Calculated properties

r2SCAN on r2SCAN+rVV10 geometries run on a free-standing (0001) film of 6 cation layers cut from hexagonal (P-3m1) La2O3, indexed on a 3.9 × 3.9 × 6.1 Å cell, 2×2 cell, bare, doped with 1 Si for La and 1 N for O per 53 Å² cell, dopants in the second cation layer (remark: the same calculation in r2SCAN+rVV10 missed its lab check) finished: segregation energy E_seg with respect to the middle of the film (negative values favor segregation) = -0.184 eV per Si